[transition-state theory with Eckart tunneling on ωB97M-V//ωB97X-D3(BJ)] the gas-phase reaction WF6 + cyclo[NHSiH2NHSiH2] → W(NHSiH2NHSiH2F)F5, second reactant: a molecular model of a silazane ring of two Si; surface modeled: silicon nitride (remark: not checked against measurements; a structure keeps a stray imaginary mode; overstated, as the saddle lies below the reactants): log10 of the per-collision reaction probability at 100 °C in the high-pressure limit = -5.7, log10 of the per-collision reaction probability at 200 °C in the high-pressure limit = -5.8, log10 of the per-collision reaction probability at 300 °C in the high-pressure limit = -5.8, log10 of the per-collision reaction probability at 400 °C in the high-pressure limit = -5.8
[transition-state theory on r2SCAN+rVV10] amorphous Si3N4 film surface with NH2 and NH site densities of 4.3 and 4.3 nm⁻², respectively, reaction N-H* + PCl3 → N-PCl2* + HCl, 10 Pa gas pressure, 1.16 nm² cell (remark: this method missed its lab check on sticking probabilities; its edge-sharing tetrahedra may be unusually reactive; one patch of a glass that a learned potential made; the slab has a lower form): log10 of the probability of reaction per gas-surface collision at 250 °C = -0.7
[transition-state theory with Eckart tunneling on ωB97M-V//ωB97X-D3(BJ)] gas-phase reaction of Co(CO)2(NO) with NH3 giving the oxidative-addition product CoH(NH2)(CO)2(NO) (remark: this method missed its lab check on rates; spin-contaminated; may be far slower at low pressure): log10 of the per-collision reaction probability at 100 °C in the high-pressure limit = -24.1, log10 of the per-collision reaction probability at 200 °C in the high-pressure limit = -19.9, log10 of the per-collision reaction probability at 300 °C in the high-pressure limit = -17.1, log10 of the per-collision reaction probability at 400 °C in the high-pressure limit = -15.1
[transition-state theory with Eckart tunneling on ωB97M-V//ωB97X-D3(BJ)] gas-phase reaction of PtCl2(CO) with NH3 giving the oxidative-addition product PtH(NH2)Cl2(CO) (remark: this method missed its lab check on rates; may be far slower at low pressure; the pair may be trapped as a complex): log10 of the per-collision reaction probability at 100 °C in the high-pressure limit = -11.5, log10 of the per-collision reaction probability at 200 °C in the high-pressure limit = -10.0, log10 of the per-collision reaction probability at 300 °C in the high-pressure limit = -9.0, log10 of the per-collision reaction probability at 400 °C in the high-pressure limit = -8.3